First-principles data

Calculations on CaSn2Bi2 (R-3m) with PBEsol yield a formation energy of -0.3 eV/atom.
Calculations on Y2SbTe (R-3m) with HSE06 (remark: doubtful: it includes the strain energy of another functional's geometry) yield a formation energy of -1.5 eV/atom.
With SCAN+rVV10, we obtain for ordered MoS0.5Te1.5 (Pmn2_1) a formation energy of -0.4 eV/atom.
Calculations on Ba2NiSbO6 (Fm-3m) with optB88-vdW yield a formation energy of -2.1 eV/atom.
Calculations on PtNi2Ge4 (R-3m) with PBEsol yield a formation energy of -0.3 eV/atom.
With SevenNet-0 (machine-learned potential), we obtain for ordered Ti4Al0.5Ga2.5 (C2/m) a formation energy of -0.4 eV/atom.
With LDA, we obtain for a two-dimensional (2D) nanosheet of ordered Sn0.5Ge0.5Se0.625Te0.375 (Pm) (1 layer thick) (remark: doubtful: it includes the strain energy of another functional's geometry) a formation energy of -0.2 eV/atom.
Calculations on Ti2V4W3 (P-3m1) with HSE06 (remark: doubtful: it includes the strain energy of another functional's geometry) yield a formation energy of 0.0 eV/atom.
With optB86b-vdW, we obtain for HfPtZn (P-62m) (remark: doubtful: it includes the strain energy of another functional's geometry) a formation energy of -0.8 eV/atom.
Calculations on Ti7NbN8 (R-3m) with r2SCAN+D3(BJ) yield a formation energy of -1.9 eV/atom.
Calculations on HfPtS4 (C2/m) with PET-MAD-S 1.6+D3(BJ) (machine-learned potential) yield a formation energy of -1.2 eV/atom.
With HSE06, we obtain for Mg2Cd5HgTe8 (Cm) (remark: doubtful: it includes the strain energy of another functional's geometry) a formation energy of -0.7 eV/atom.
Calculations on SrPb3Cu2O6 (C2) with r²SCAN yield a formation energy of -1.3 eV/atom.
Calculations on Zr2In3 (P4/m) with PBEsol yield a formation energy of -0.4 eV/atom.
With r2SCAN+D3(BJ), we obtain for CaSn2S5 (Pmmn) a formation energy of -1.0 eV/atom.
In experiments on SrWO4 (I41/a), the formation enthalpy is -1639.7 kJ/mol, or -2.8324 eV/atom (tetragonal, 298 K). With PBEsol, we obtain for tetragonal strontium tungsten oxide a formation energy of -2.7 eV/atom.
With r²SCAN, we obtain for SnSiGe2C (Cm) a formation energy of 0.5 eV/atom.
Calculations on Ru4Ni3PtAl8 (I4/mmm) with PBEsol yield a formation energy of -0.8 eV/atom.
Calculations on Ag2HgGeTe4 (I-4) with rSCAN (remark: doubtful: it includes the strain energy of another functional's geometry) yield a formation energy of -0.1 eV/atom.
With HSE06, we obtain for NbSn2 (I4/mmm) (remark: doubtful: it includes the strain energy of another functional's geometry) a formation energy of -0.1 eV/atom.
With r²SCAN, we obtain for Sc5HfZn6 (Cmmm) a formation energy of -0.4 eV/atom.
Calculations on ordered Cd0.25Mg0.125Zn0.625Te (Cm) with HSE06 yield a formation energy of -0.6 eV/atom.
Calculations on Sr3As2P (P-62m) with LDA (remark: doubtful: it includes the strain energy of another functional's geometry) yield a formation energy of -1.2 eV/atom.
With HSE06, we obtain for AuPO4 (gold(III) phosphate) (C2/c) a formation energy of -1.4 eV/atom.